DFT results

- scheelite-type AgReO₄, (0 0 1) surface, d_slab = 5.8 Å: HSEsol CBM depth below vacuum 4.76 eV
- TiSi2-type TiGe₂, (0 0 1) surface, d_slab = 6.5 Å: r2SCAN meta-GGA work function Φ 4.13 eV